First-principles data

Crystal; System; Functional; Remark; Estimated residual outward kinetic energy of S after escape, for a recoil energy of 5.005 eV [eV]; Estimated residual outward kinetic energy of S after escape, for a recoil energy of 6.726 eV [eV]
initially bare Cu(111), then modified (added S: 1.5 per nm²); recoil ejection of S from the surface, kick along the outward normal to the S atom, which has 3 S-Cu bonds to the surface and is outermost, 0.66 nm² cell at 0 K; r2SCAN molecular dynamics; not checked against measurements; 0.08; 1.97